Computed values

the reaction Rh(Me-amd)(CO)2* → Rh(CH3NC(CH3)NCH2)(CO)2* + H* on Rh(111) (Me-amd: N,N'-dimethylacetamidinate) was studied in optB88-vdW//rev-vdW-DF2 (remark: the same calculation in rev-vdW-DF2 missed its lab check), where its forward barrier Ea,fwd, referenced to the adsorbed reactant equals 0.71 eV and its ETS − E(gas-phase reactant) equals -2.80 eV.
Within optB88-vdW//rev-vdW-DF2, the reaction Ru(CH2CHCHCH2)(PhEt)* → Ru(cyclo[C(CHCH3)CHCHCHCHCH])(CH2CHCHCH2)* + H* on Ru(0001) precovered with 7.5 H per nm² (1.59 nm² cell, PhEt: ethylbenzene) (remark: the same calculation in rev-vdW-DF2 missed its lab check on clean surfaces' barriers) is found to have a forward barrier Ea,fwd, referenced to the adsorbed reactant of 0.46 eV, an ETS − E(gas-phase reactant) of -2.58 eV and a transition-state destabilization relative to the clean surface, both energies referenced to the gas (positive = less stable) of 0.16 eV.
Within rev-vdW-DF2, the dissociation of adsorbed CNH₂ to adsorbed NH₂ and C on the Al termination of γ-TiAl(110) (remark: this method missed its lab check) is found to have a forward barrier Ea,fwd, referenced to the adsorbed reactant of 0.68 eV.
Within rev-vdW-DF2, SiFI(ads) → SiF(ads) + I(ads) on Si-terminated PtSi(011) (axes b < a < c) (remark: this method missed its lab check) is found to have a forward barrier Ea,fwd, referenced to the adsorbed reactant of 0.06 eV.